monoclinic In2O2(C4O4) (C2/m) | r2SCAN+rVV10 | lowest optical phonon frequency 45 cm-1 | maximum zone-center phonon frequency with LO-TO splitting 1836 cm-1 | total hyperbolic bandwidth 517 cm-1 | wavenumber of the lowest infrared-active vibration 59 cm-1
KPaO3 (Pm-3m) | r2SCAN+rVV10 | lowest optical phonon frequency 110 cm-1 | maximum zone-center phonon frequency with LO-TO splitting 737 cm-1 | K vibrational wavenumber (in phase with its own images) 116 cm-1
orthorhombic BN (Immm) | r2SCAN+D4 | lowest optical phonon frequency 186 cm-1 | maximum zone-center phonon frequency with LO-TO splitting 1632 cm-1 | total hyperbolic bandwidth 664 cm-1
BiSeCl (Pnma) | r2SCAN+rVV10 | lowest optical phonon frequency 30 cm-1 | maximum zone-center phonon frequency with LO-TO splitting 227 cm-1
tetragonal K2PdBr4 (P4/mmm) | r2SCAN+rVV10 | lowest optical phonon frequency 54 cm-1 | maximum zone-center phonon frequency with LO-TO splitting 255 cm-1 | total hyperbolic bandwidth 43 cm-1
rhombohedral CsSnCl3 (R3m) | r2SCAN+rVV10 | lowest optical phonon frequency 30 cm-1 | maximum zone-center phonon frequency with LO-TO splitting 240 cm-1 | Cs vibrational wavenumber (in phase with its own images) 32 cm-1
monoclinic TaNbO5 (Cm) | r2SCAN+D4 | lowest optical phonon frequency 98 cm-1 | maximum zone-center phonon frequency with LO-TO splitting 1003 cm-1 | total hyperbolic bandwidth 807 cm-1 | wavenumber of the lowest infrared-active vibration 98 cm-1
orthorhombic CsRa2LuS4 (Cmmm) | r2SCAN+rVV10 | lowest optical phonon frequency 43 cm-1 | highest vibrational frequency 269 cm-1
tetragonal Na2CaSnTe4 (I-42m) | r2SCAN+rVV10 | lowest optical phonon frequency 57 cm-1 | maximum zone-center phonon frequency with LO-TO splitting 200 cm-1 | Na vibrational wavenumber (in phase with its own images) 106 cm-1
orthorhombic ZrCl4 (Fdd2) | r2SCAN+D4 | lowest optical phonon frequency 57 cm-1 | maximum zone-center phonon frequency with LO-TO splitting 429 cm-1 | total hyperbolic bandwidth 159 cm-1 | wavenumber of the lowest infrared-active vibration 75 cm-1
tetragonal Ra2SrI6 (I4/mmm) | r2SCAN+rVV10 | lowest optical phonon frequency 22 cm-1 | highest vibrational frequency 121 cm-1
orthorhombic Sc(SCN)Cl2 (Pmc21) | r2SCAN+rVV10 | lowest optical phonon frequency 27 cm-1 | maximum zone-center phonon frequency with LO-TO splitting 2170 cm-1 | total hyperbolic bandwidth 231 cm-1 | wavenumber of the lowest infrared-active vibration 136 cm-1
orthorhombic PbSc2Se4 (Pnma) | r2SCAN+rVV10 | lowest optical phonon frequency 26 cm-1 | maximum zone-center phonon frequency with LO-TO splitting 298 cm-1
tetragonal LiSrCo4Si4 (P4/mmm) | DFT (r2SCAN) | lowest optical phonon frequency 85 cm-1 | frequency of the highest optical mode at q = 0 neglecting LO–TO splitting 455 cm-1 | phonon ω_rms 286 cm-1
triclinic ScC2O3 (P-1) | r2SCAN+rVV10 | lowest optical phonon frequency 134 cm-1 | maximum zone-center phonon frequency with LO-TO splitting 1833 cm-1 | total hyperbolic bandwidth 615 cm-1 | wavenumber of the lowest infrared-active vibration 134 cm-1
tetragonal CuGaI4 (I-4) | r2SCAN+rVV10 | lowest optical phonon frequency 45 cm-1 | maximum zone-center phonon frequency with LO-TO splitting 226 cm-1 | Cu vibrational wavenumber (in phase with its own images) 115 cm-1